Computed values

| formula | space group | system | theory | electronic density of states near the Fermi level (within about 0.4 eV) [states/eV per atom] |
|---|---|---|---|---|
| LaCu2Si2 | No. 139 | Ge_Si, 1 of 10 replaced | r²SCAN | 0.271 |